Calculated properties

r2SCAN-D4//ωB97X-D3(BJ) run on gaseous Nb(NtBu)F, name: (tert-butylimido)fluoroniobium (remark: the singlet is spin-contaminated, so the true gap is probably about twice this) finished: singlet–triplet electronic energy gap (ES − ET) = 0.18 eV
LAK on r2SCAN geometries run on amorphous multicomponent oxide with In, Ga and Zn cations in a mole ratio of 3:1:1, O atom (neighbours Ga at 1.85 Å (which has 3 O), In at 2.26 Å (6 O), In at 2.35 Å (6 O), In at 2.51 Å (7 O); 3.23 Å from the defect) at an O vacancy (charge +1; the missing O was bonded to 3 In and 1 Ga; nearest metals In at 1.9 Å, Ga at 2.0 Å, In at 2.7 Å, In at 2.7 Å and In at 3.6 Å) (remark: a learned potential made the glass; this form is never the stable one in HSE06) finished: s-projected atomic spin population (PAW sphere) = 0.003 electrons, atomic p spin population (PAW sphere) = 0.044 electrons
HSE06 on r2SCAN+rVV10 geometries run on Zn/Ti co-substituted GaN in the layered hexagonal phase, kept flat, with cation-site fractions of 4.17% and 4.17%, respectively, zero stress, one Ga44Zn2Ti2N48 special quasirandom structure (SQS) (remark: this method missed its lab check) finished: calculated Eg (counting any defect levels) = 2.78 eV
r2SCAN+rVV10 run on AlN (wurtzite), La content 8.33% of all cation sites, La in alternate (0001) layers only, σ = 0, Al44La4N48 supercell, monodomain (remark: not checked against measurements) finished: C11 = 339 GPa, C12 = 134 GPa, C13 = 103 GPa, C33 = 362 GPa, C44 = 94 GPa
r2SCAN+rVV10 run on HfO2 (polar orthorhombic, No. 29) doped with La on 6.25% of cation sites and F on 3.12% of anion sites, no applied stress, Hf30La2O62F2 quasirandom supercell (one configuration), homogeneous reversal via polar-spacer layer interchange finished: transition-state volume per cation = 35.86 Å^3, calculated Eg (at the transition state) = 5.35 eV
r2SCAN run on amorphous InGaZnO4 of low density (5.53 g/cm³), O atom (neighbours Ga at 1.84 Å (which has 4 O), Zn at 1.96 Å (4 O), In at 2.15 Å (5 O)), defect-free, quenched sample 4 (remark: not checked against measurements; a learned potential made the glass) finished: initial-state contribution to the O 1s binding energy shift from the average over O atoms in the defect-free film = -0.34 eV
ωB97M-V/SMD//B3LYP-D4 run on GeH2(OH)–TeGeH3 + H2O (aqueous Ge–Te cleavage, GeTe cluster model), direct reaction in pure water with 3 more waters included explicitly, no intermediate adduct (remark: this method missed its lab check) finished: ΔE_elec of the reactant complex vs. separated reactants = -34.6 kJ mol⁻¹, electronic energy of the transition state relative to the separated reactants (Ge-O forms, Ge-Te breaks and H transfer) = 20.9 kJ/mol, electronic energy of the product complex relative to the isolated reactants = -2.1 kJ mol⁻¹
LAK on r2SCAN geometries run on amorphous multicomponent oxide with In, Ga and Zn cations in a mole ratio of 2:1:1, H atom (neighbours Ga at 1.58 Å (which has 3 O), Zn at 1.65 Å (2 O); nearest O at 2.28 and 2.39 Å; H at 2.25 Å) at an O vacancy holding two H (charge 0; as two H on metals; the missing O was bonded to 1 In, 1 Ga and 1 Zn; nearest metals Zn at 1.5 Å, Ga at 2.0 Å, In at 2.2 Å, Ga at 2.8 Å and Zn at 3.7 Å) (remark: such values missed their lab check, which had only other elements; a learned potential made the glass) finished: ²H quadrupole coupling C_Q (eQV_zz/h) = 0.092 MHz, EFG tensor asymmetry = 0.26
HSE06-D3(BJ)//r2SCAN+rVV10 with a ωB97M-V cluster correction run on Si(100)-(2×1), with one H on each dimer atom, etch step (*O)(*Si)(*SiH)SiH + HCl(g) → (*O)(*SiH)SiHCl + *SiH (HCl breaking the Si-Si back bond; O inserted in one of its back bonds), 1.18 nm² cell (remark: not checked against measurements) finished: ΔE_ads prior to reaction (< 0 when bound) = -0.19 eV, relative energy of the product (separated reactants = 0) = -0.98 eV
PBEsol + Boltzmann transport with a constant mean free path run on Ni2SnP in Pnma, #62, relaxed using the r2SCAN functional, b the shortest axis and a the longest (remark: the same calculation in r2SCAN missed its lab check; so anisotropic that a polycrystal's value can lie far from the mean) finished: weak-field ordinary Hall coefficient at 295 K with the magnetic field along the a axis = 4.20 ×10⁻¹⁰ m³/C, low-field Hall coefficient R0 for H ∥ b at T = 295 K = -1.47 ×10⁻¹⁰ m³/C, ordinary Hall resistivity per unit field ρH/B at 295 K for weak B along c (negative for electron-like conduction) = 0.793 ×10⁻¹⁰ m³/C, ordinary RH at 295 K (low-field limit, directional average, negative if electron-like) = 1.18 ×10⁻¹⁰ m³/C
ωB97M-V/C-PCM//B3LYP-D4 run on aqueous oxidation of the Si-H bond of Si(OSiH3)2(SiH3)-H (a cluster model of silicon's native oxide) by peracetic acid, explicit solvation by 3 extra waters, 1 molar etchant, oxidation in more than one elementary step (remark: this method missed its lab check) finished: Gibbs free energy barrier at 25 °C (largest rise from the reactants or any preceding minimum) = 114.3 kJ mol⁻¹, log10 of the Eyring rate constant per bond (s⁻¹) at 25 °C and 1 M etchant = -7.2
r2SCAN+rVV10 run on atomic O adsorbed on Si0.5Ge0.5(100)-(2×1), with one Cl on each dimer atom, coverage 0.82 per nm² (remark: one random arrangement of the alloy; a bond of the surface opens) finished: deformation energy of the surface = 1.15 eV, adsorbate-surface interaction energy E_int at the adsorbed geometry = -7.70 eV, nonlocal dispersion contribution to the adsorption energy = -0.07 eV, adsorption ΔZPE = 0.09 eV, highest harmonic wavenumber of the adsorbate = 1012 cm^-1
ωB97M-V/SMD//B3LYP-D4 run on wet-chemical oxidation of the Si-C bond in a SiOCH low-k dielectric (Si(OSiH3)3-CH3 cluster) by aqueous H2O2, explicit solvation by 3 extra waters, 1 molar etchant, oxidation in more than one elementary step (remark: this method missed its lab check; probably too high, as this functional overestimates saddles with a long O-O bond) finished: gas-phase electronic contribution to ΔG‡ at 25 °C = 58.8 kJ mol⁻¹, solvation contribution to the Gibbs free energy of activation (implicit solvent, 25 °C) = 50.4 kJ mol⁻¹, vibrational zero-point term in the activation Gibbs energy at T = 25 °C = 6.2 kJ mol⁻¹, thermal enthalpy part of the Gibbs energy barrier at 25 °C = -4.5 kJ mol⁻¹, -TΔS term in the Gibbs free energy barrier at 25 °C = 66.4 kJ mol⁻¹
ωB97X-D3(BJ) run on the reactant complex of the gas-phase abstraction HfCl4 + CH3 → HfCl3 + CH3Cl, doublet finished: entropy relative to the separated reactants at 298 K and 1 bar = -119.5 J/(mol K), d(Hf–C) of the additional bond between the reactants = 2.89 Å, Mayer bond order of the additional Hf–C bond between the two reactants = 0.27, Hirshfeld charge of the first reactant fragment = -0.12 e, net spin population on the first reactant fragment = 0.17
r2SCAN-D4/SMD//B3LYP-D4 with no outer waters run on aqueous conversion of [GaCl3(H2O)] (tetrahedral, singlet) to [GaCl3(H2O)2] (trigonal bipyramidal, singlet), balanced with H2O(l) (remark: not checked against measurements) finished: standard free energy change ΔG° at 25 °C = 5.5 kJ mol⁻¹
CCSD(T)//ωB97X-D3(BJ) run on gas-phase dissociative electron attachment e⁻ + nBu → nPr⁻ + CH2, parent molecule: butyl radical (remark: not checked against measurements) finished: thermodynamic energy threshold E_thr at 0 K = 4.18 eV
r2SCAN run on Mo at the coincidence interface of Ru(0001) with Si-terminated 3C-SiC(111), one solute atom per 0.76 nm², matched at 4:3 surface cells, rotated by 30°, SiC strained by 1.4% and 1.4% (remark: this method missed its lab check; an idealized interface, with no sites tried inside the SiC; includes a transfer of charge that parted faces wouldn't have) finished: Rice-Wang change in work of separation per solute atom, solute on the SiC fracture surface (negative if embrittling) = 1.91 eV, solute effect on work of separation, ΔW_sep per unit area, solute on the SiC cleavage surface = 0.40 J/m²
LAK on r2SCAN geometries run on amorphous In-Ga-Zn oxide (In:Ga:Zn = 3:1:2), In atom (bonded to 5 O; 2.86 Å from the defect) at interstitial H (charge +1; as a hydroxyl; nearest metals In at 2.4 Å, In at 2.6 Å, In at 2.8 Å, In at 2.9 Å and In at 3.4 Å) (remark: such values missed their lab check, which had only other elements; a learned potential made the glass; the sign means little, as η is near 1) finished: quadrupole coupling constant C_Q of ¹¹⁵In = -115 MHz
PBE0-D3(BJ)/SMD//B3LYP-D4 run on the aqueous cleavage of the Ge-H bond of GeH(SiH3)2-H (a cluster model of SiGe) by OH⁻, 3 further explicit waters, etchant at 1 mol/L, direct path with no adduct (remark: this method missed its lab check; the change with temperature is unreliable; ωB97M-V's barriers for Ge and SiGe are far above those from measured etch rates) finished: log10 of the Eyring rate constant per bond (s⁻¹) at 80 °C and 1 M etchant = -6.2
PBEsol on r2SCAN geometries run on Ti atom inserted into amorphous Ti42C17N41, geometry-optimized from the largest cavities, site average (remark: not checked against measurements; a learned potential made the glass) finished: incorporation energy with respect to bulk Ti = -2.53 eV
r2SCAN+rVV10 run on amorphous HfF4 model, reaction Hf* + 4 F* + CO(g) → Hf vacancy + HfF4(CO)(g) at a top Hf atom (originally bonded to 6 F), surface unit cell of 1.39 nm² (remark: not checked against measurements; one site of one small amorphous model) finished: overall reaction energy per atom removed = 2.63 eV
binary-encounter-Bethe (BEB) theory on Hartree-Fock orbitals with an ωB97M-V threshold run on gaseous HfH, name: hafnium monohydride (remark: not checked against measurements; its ionization threshold is unsure; Hartree-Fock's electronic state may differ from DFT's) finished: total electron-impact ionization cross section at 50 eV = 7.06 Å², total electron-impact ionization cross section at 70 eV = 6.71 Å², total electron-impact ionization cross section at 100 eV = 6.02 Å², total electron-impact ionization cross section at 200 eV = 4.35 Å², total electron-impact ionization cross section at 500 eV = 2.41 Å², total electron-impact ionization cross section at 1000 eV = 1.43 Å²
LC-ωPBE-D3(BJ)/SMD//B3LYP-D4 run on the aqueous cleavage of the Zr-O bond of Zr(OH)3-OZr(OH)3 (a cluster model of ZrO2) by H3PO4, 3 further explicit waters, etchant at 1 mol/L, a path on which the metal first binds the new group (remark: this method missed its lab check; the change with temperature is unreliable; the metal has fewer neighbors than in many solids, so may react far more easily than its film; the metal may hold too few waters; ωB97M-V's barriers on metals are below measured ones; forms with a further bridge, which can be much lower, were left out) finished: log10 of the Eyring rate constant per bond (s⁻¹) at 80 °C and 1 M etchant = 2.4, log10 of the Eyring rate constant per bond (s⁻¹) at 160 °C and 1 M etchant = 3.9
r2SCAN run on P at the Σ17 (530)/[001] STGB of body-centered cubic Mo, most favorable segregation site, 1 solute per 0.87 nm² finished: distance from the P solute to the nearest Mo atom = 2.28 Å, Bader charge of solute P = -1.22 e, site volume of the P solute from Voronoi tessellation = 12.4 Å^3
RPBE//rev-vdW-DF2 run on reaction Cu(hfac)(vtms)* → Cu(CF3C(O)CC(CF3)O)(vtms)* + H* on Al-terminated θ-CuAl2(001) precovered with 15.9 Al per nm², 1.83 nm² cell, hfac: hexafluoroacetylacetonate, vtms: vinyltrimethylsilane, SiC5H12 (remark: the barrier may be far too high, as the path may not begin at the reactant's lowest pose) finished: transition-state level on the energy profile, with the gas-phase reactant as zero = 1.58 eV
ωB97M-V with measured sublimation enthalpies and rev-vdW-DF2's formation energy of the solid run on reaction Ir(acac)(CO)2(g) + 6 Al(CH3)2Cl(g) → IrAl3(s) + AlH2(acac)(g) + 2 AlCl3(g) + 6 C2H2(g) + 2 CO(g) + 11 H2(g), acac: acetylacetonate (remark: this method missed its lab check) finished: enthalpy of reaction at 298 K = 15.66 eV
r2SCAN+rVV10 run on cubic InAs in F-43m, #216, tungsten replacing indium finished: Bader charge on W for defect charge state q = +1 = 1.00 e
PBE0-D3(BJ)/SMD//B3LYP-D4 run on cleavage by aqueous H3PO4 of the Si–N bond of Si(OH)2-NH in cyclic Si(OH)2NH(SiH2NH), a cluster model for silicon nitride, associative pathway, 3 additional explicit waters, etchant concentration 1 mol/L (remark: this method missed its lab check) finished: free energy of the pre-reaction complex with respect to the isolated reactants at 25 °C = -4.9 kJ mol⁻¹, ΔG(INT) vs. separated reactants (adduct, 25 °C) = -53.1 kJ mol⁻¹, G(TS2) − G(separated reactants) for the Si–N bond-breaking step at 25 °C = -49.7 kJ mol⁻¹, ΔG(separated reactants → product complex) at 25 °C = -121.0 kJ mol⁻¹
r2SCAN run on amorphous In-Zn oxide (In:Zn = 1:1), O atom (bonded to 3 In and 1 Zn; 2.50 Å from the defect) at an O vacancy (charge +2; the missing O was bonded to 4 In; nearest metals In at 2.1 Å, In at 2.3 Å, In at 2.6 Å, In at 2.7 Å and Zn at 3.0 Å) (remark: not checked against measurements; a learned potential made the glass; includes a lasting rearrangement of the glass; without the cell's charged background, about 0.2 eV higher per unit of positive charge; with the core hole its sign may differ) finished: initial-state contribution to the O 1s binding energy shift from the average over O atoms in the defect-free film = 0.25 eV, initial-state ΔBE(O 1s) vs. the same atom without the defect = 0.14 eV
r2SCAN (VASP) run on GaAs in F-43m, Bi on As's site at the extrinsic stacking fault on (111), charge 0, relative to its site in the bulk (remark: not checked against measurements) finished: site energy at 1.2 Å from the fault center toward the cation face (cubic stacking) = -0.004 eV, segregation energy E_seg (negative if favourable) in locally hexagonal stacking, 2.0 Å from the fault centre on the anion-face side = -0.030 eV, relative energy of the site with local hexagonal stacking 4.5 Å from the fault midplane on the cation-face side = -0.029 eV, relative energy of the site in a cubic-stacked layer 5.3 Å from the fault centre towards the anion-terminated face = -0.008 eV, relative energy of the site in a cubic-stacked layer 8.6 Å from the fault centre towards the anion-terminated face = 0.000 eV
PBEsol on HSE06 geometries run on anatase TiO2 in I4_1/amd, #141, copper replacing titanium, charge +2, spin 5/2, about Cs symmetry, nucleus: Ti with 6 O at 1.83 to 2.32 Å, 3.33 Å from the atom with the most spin (remark: not checked against measurements; a lower, rearranged state exists) finished: ⁴⁷Ti QCC = 36.6 MHz
HSE06 run on alpha-quartz SiO2 in P3221, C on Si's site next to interstitial Cu, in its lowest form at each charge (remark: not checked against measurements) finished: relaxation volume of the defect with charge 0 = 26.8 Å^3